First-principles data

Q: What does SevenNet-l3i5 (machine-learned potential) give for TiCuGeSi in P4/nmm?
A: The bulk modulus is 130 GPa.

Q: What does PET-MAD-S 1.6+D3(BJ) (machine-learned potential) give for ZrTeSe2S2 in P-1?
A: The bulk modulus is 30 GPa.

Q: What does DFT-PBEsol give for AlPd₂Pt in Fmmm?
A: The bulk modulus is 204 GPa.

Task: estimate the SevenNet-l3i5 (machine-learned potential) result for NbCoMo4 in Cmmm.
Answer: bulk modulus 241 GPa

Q: What does PET-OMAD-S (machine-learned potential) give for Zn₃RhPt₂Zr₃ in P6̄2m?
A: The bulk modulus is 150 GPa.

Task: estimate the DFT-PBEsol result for Al₂PtRu in P4/mmm.
Answer: bulk modulus 218 GPa

Q: What does PET-OMat-S (machine-learned potential) give for ordered HgSe₀.₂Te₀.₈ in R3m?
A: The bulk modulus is 33 GPa.

Task: estimate the DFT-r2SCAN result for PtTa in P4/mmm.
Answer: bulk modulus 268 GPa

Task: estimate the PET-OMat-S (machine-learned potential) result for OsBeGe in I4mm.
Answer: bulk modulus 210 GPa

Q: What does PET-OMat-S (machine-learned potential) give for Ga5P4Sb in R3m?
A: The bulk modulus is 65 GPa.

Task: estimate the DFT (LDA) result for Sn2GeSi in Pmm2.
Answer: bulk modulus 60 GPa

Task: estimate the DFT-PBEsol result for Zn₄HfY in P4/mmm.
Answer: bulk modulus 90 GPa

Q: What does EAM (force field) give for Al₆CuTi in Fm3̄m?
A: The bulk modulus is 81 GPa.

Task: estimate the rVV10 result for Nb3S2 in I4/mmm.
Answer: bulk modulus 75 GPa

Task: estimate the DFT-PBEsol result for RuScMg in P6̄2m.
Answer: bulk modulus 103 GPa

Task: estimate the MACE-MPA-0 (machine-learned potential) result for IrLaSr in Cmcm.
Answer: bulk modulus 42 GPa